Simulation summary

We ran vdW-DF2 on YNiAl<sub>2</sub> (Cmcm) and found that its atomic volume is 18.7 Å³/atom.